Computed values

Crystal  Method  log₁₀ of the valence-band hole concentration in cm⁻³  Base-10 logarithm of the compensating charge per cubic centimeter  Supersaturation of the dopant [eV]
hexagonal 4H-SiC with Al at a doping level of 10^18.4 cm⁻³ (growth conditions: 1650 °C, anion share 1)  HSE06 defect energies in mass action  17.34  12.8  -0.837